Calculated properties

formula & space group & system & functional & remark & surface energy [J/m²] \\
\hline
tetragonal Na2Se4SnZn(121) surface & I-4, No. 82 & - & r²SCAN & - & 0.39 \\
hexagonal AlN2Zr3(10-11) surface & P63/mmc, No. 194 & - & r2SCAN+rVV10 & perhaps lowered by a distortion & 2.04 \\
hexagonal HfNi2Sb(10-13) surface & P63/mmc, No. 194 & spin polarisation off & r2SCAN+rVV10 & - & 1.97 \\
LaAl4 & I4/mmm & (101) surface & r²SCAN & - & 1.00 \\
ZnInGeAs3 & Cm & (20-1) surface & r²SCAN & - & 0.67 \\
orthorhombic Hf3Re(001) surface & Immm, No. 71 & - & GGA-PBEsol & - & 2.35 \\
orthorhombic CaGe4O12Y2(041) surface & Cmme, No. 67 & - & r²SCAN & - & 1.26 \\
trigonal Ba3N2O12Si6(10-11) surface & P-3, No. 147 & - & r²SCAN & - & 1.16 \\
monoclinic Ge2IrNi(011) surface & P21/m, No. 11 & spin polarisation off & r²SCAN & - & 1.44 \\
hexagonal Pb3Th5(10-12) surface & P63/mcm, No. 193 & - & r²SCAN & - & 1.09 \\
Cd3ZnS4 & I-42m & (110) surface & r2SCAN+rVV10 & - & 0.61 \\
triclinic Ag3BiTe4(1-11) surface & P-1, No. 2 & - & r2SCAN+rVV10 & - & 0.40 \\
orthorhombic BNbW(130) surface & Cmcm, No. 63 & - & r²SCAN & - & 3.84 \\
monoclinic MgNaO6WY(001) surface & Pc, No. 7 & - & r²SCAN & - & 1.33 \\
orthorhombic Ge2Pd3(111) surface & Cmcm, No. 63 & - & RPBE & - & 0.84 \\
triclinic Fe2O14P4Sr(112) surface & P-1, No. 2 & - & r²SCAN & - & 0.77 \\